## Cd2HgSTe2 in I-4m2
PET-OMAD-S+D3(BJ) (machine-learned potential) results
elastic stiffness c44: 18.57 GPa
polycrystalline Poisson's ratio ν (Hill average): 0.384
polycrystalline P-wave velocity: 3.227 km/s
polycrystalline transverse sound velocity: 1.399 km/s
θD^el: 151.6 K

## CaMgScIn in F-43m
hybrid DFT (HSE06) results
elastic stiffness c44: 49.87 GPa
polycrystalline Poisson's ratio ν (Hill average): 0.230
polycrystalline P-wave velocity: 4.877 km/s
polycrystalline transverse sound velocity: 2.889 km/s
θD^el: 324.1 K